rev-vdW-DF2 run on Mg4ZnSn3 (P4/mmm), (1 1 0) surface plane, 9.1 Å film finished: WF = 4.00 eV
GAM run on ZrInTe (I4/mmm), (1 0 0) surface plane, 8.0 Å film finished: WF = 4.22 eV